First-principles data

At the hybrid DFT (HSE06) level, Mg6Ga2N in Fm-3m shows an average DOS within approximately ±0.2 eV of the Fermi level of 0.379 states/eV per atom.
According to DFT (PBEsol), a (10-10)-oriented Sn2Al3RuY3 surface in P-62m, No. 189 (12.4 Å film) has an average DOS within approximately ±0.2 eV of the Fermi level of 0.579 states/eV per atom.
According to DFT (r2SCAN), AgMnO2 in C2/m (remark: not the ground state) has a cell parameter a of 5.573 Å, a lattice constant b of 2.896 Å and a c lattice constant of 6.344 Å.
At the DFT (PBEsol) level, CoRhSrO6 in P312, No. 149 shows an average DOS within approximately ±0.4 eV of the Fermi level of 0.769 states/eV per atom, a spin polarization near the Fermi level of -3.26 % and a max. atomic spin moment ms of 0.431 μB.
According to SCAN+rVV10, the (0001) surface of Ta3Mo4 in R-3m (13.0 Å film) has an average DOS within approximately ±0.2 eV of the Fermi level of 0.696 states/eV per atom.
At the GFN1-xTB (tight binding) level, PtCuNb16 in Cmmm, No. 65 shows a cell volume per atom of 18.5 Å3/atom.
At the MACE-MPA-0 (machine-learned potential) level, a neutral indium interstitial in Al2Ga5InN8 in P-42m, No. 111 (32-atom cell, from the pure elements) (remark: doubtful) shows an E_form of 6.91 eV.
At the HSEsol level, a cobalt-on-rhodium substitution in RhLa2As2 in P63/mmc, No. 194 (1 in 6) shows an average DOS within approximately ±0.4 eV of the Fermi level of 0.293 states/eV per atom, a spin polarization near the Fermi level of -0.95 %, a total magnetic moment per cell of 2.331 μB and a max. atomic spin moment ms of 1.995 μB.
According to WC, a neutral gold-on-gallium antisite defect (4-fold site) in Ga2ZnAuCa in Imm2, No. 44 (25-atom cell) has an average DOS within approximately ±0.4 eV of the Fermi level of 0.395 states/eV per atom.
At the TM level, a rhenium-on-tungsten substitution in Rh3W in P63/mmc, No. 194 (25% Re) shows an average DOS within approximately ±0.4 eV of the Fermi level of 0.782 states/eV per atom.
At the DFT (PBEsol) level, a (110)-oriented Al4ScY5 surface in P4/mmm, No. 123 (10.1 Å film) shows an E_surf of 1.22 J/m².
At the DFT (r2SCAN) level, Pd3PtNi4Ge2Ti2 in I4mm, No. 107 shows a formation energy of -0.39 eV per atom.
According to DFT (r2SCAN), an oxygen-on-nitrogen substitution (site 2 of 2) in Al2Hf8C3N3 in P-3m1, No. 164 (1 in 9) has an average DOS within approximately ±0.4 eV of the Fermi level of 0.263 states/eV per atom.
According to PET-OMat-S+D3(BJ) (machine-learned potential), a bismuth-on-sulfur substitution in 1T-TiS2 (1 in 18) has an energy of substitution of 1.86 eV.
At the DFT (r2SCAN) level, a (10-10)-oriented InPt2Ca surface in P63/mmc, No. 194 (7.9 Å film) (remark: doubtful) shows an average DOS within approximately ±0.2 eV of the Fermi level of 0.416 states/eV per atom.
According to TM, tetragonal AlPt3 in P4/mbm, No. 127 has a reflectance at 589 nm of 59.14 %, a n(589 nm) of 4.137, an extinction coefficient at 589 nm of 3.757, a n(193 nm) of 1.891 and an extinction coefficient at 193 nm of 1.683.
According to PBEsol+SOC, a (100)-oriented Pt2MnTa surface in I4/mmm, No. 139 (3.9 Å film) has a max. atomic spin moment ms of 3.908 μB and a maximum absolute local orbital moment of 0.026 μB.
At the HSE12 level, a (110)-oriented CuHf3C surface in Cmcm, No. 63 (12.6 Å film) shows an average DOS within approximately ±0.2 eV of the Fermi level of 0.352 states/eV per atom.
According to DFT (r2SCAN), a neutral iridium-site vacancy in Ir3Ca2Si in R-3m, No. 166 (24-atom cell, from the pure elements) has an E_form of 1.39 eV.
At the hybrid DFT (HSE06) level, a (10-10)-oriented BiMoF6 surface in R-3, No. 148 (4.9 Å film) shows a max. atomic spin moment ms of 1.970 μB.
At the MS1 level, an indium-on-tin substitution in SnNb4C2P in P-6m2, No. 187 (1 in 4) shows an average DOS within approximately ±0.4 eV of the Fermi level of 0.409 states/eV per atom.
According to PET-OMat-S (machine-learned potential), Ba2Ca2MnCoN4 in Cm has a θD from the mean sound velocity of 294.1 K.
At the DFT (r2SCAN) level, AlAuNb in P-6m2, No. 187 shows a formation energy of -0.29 eV per atom.
At the hybrid DFT (HSE06) level, a lead-on-tin substitution (next to 4 Sn and 2 Te) in Sn3Te in P4/mmm, No. 123 (1 in 24) shows an energy of substitution of -0.04 eV.